First-principles data

Task: estimate the rev-vdW-DF2 result for CH3C(C)(CH3)NH2(a) → CH3C(C)CH3(a) + NH2(a) on the rhodium (111) surface (remark: this method missed its lab check).
Answer: forward barrier E_a,fwd, referenced to the adsorbed reactant 1.06 eV

Task: estimate the r²SCAN+rVV10//rev-vdW-DF2 result for the elementary step PF3* + * → PF2* + F* on Ru(0001) (remark: the same calculation in rev-vdW-DF2 missed its lab check).
Answer: forward barrier E_a,fwd, referenced to the adsorbed reactant 0.92 eV and transition-state energy relative to the gas-phase reactant -1.32 eV

Task: estimate the RPBE//rev-vdW-DF2 result for MoOCl4(a) → MoOCl3(a) + Cl(a) on the Mo(110) surface with a preadsorbed oxygen density of 10.7 atoms/nm² (lateral cell area: 1.12 nm²) (remark: the layer rearranges into a higher form than its reference, and a lower one may exist; a pose with a barely broken bond is lower; an adsorbed state may be short-lived; it may split as it lands; the layer has a lower arrangement that the search missed; the barrier may be far too high, as the path may not begin at the reactant's lowest pose; a lower path, on which other bonds change too, may exist).
Answer: forward barrier E_a,fwd, referenced to the adsorbed reactant 0.47 eV

Q: What does r²SCAN+rVV10//rev-vdW-DF2 give for the reaction Rh(CH3CH(CH2)CH3)(PF3)2* → Rh(CH3C(CH2)CH3)(PF3)2* + H* on Al/Rh-terminated RhAl(110) (remark: the same calculation in rev-vdW-DF2 missed its lab check; further bonds break past the saddle)?
A: The forward barrier E_a,fwd, referenced to the adsorbed reactant is 0.57 eV.